With r²SCAN-L, we obtain for monoclinic Ni5Si (No. 12) a magnetization M of 0.18 μB/atom. With DFT (r2SCAN), we obtain for a (11-20)-oriented slab of TiRhGe (about 9 Å thick (on the ordered crystal's own axes), with Co for the outermost Rh) a magnetization M of 0.25 μB/atom. With r²SCAN+rVV10, we obtain for the (010) surface plane of monoclinic CoPt2Ni3 (No. 8) (5.3 Å film) (remark: doubtful: the cells may differ in a second way, such as a distortion that only some of them made, so their differences needn't come from the stated change) a magnetization M of 0.91 μB/atom. With rSCAN, we obtain for monoclinic Mg2Ga2AlVS6Se2 (No. 8) a magnetization M of 0.14 μB/atom.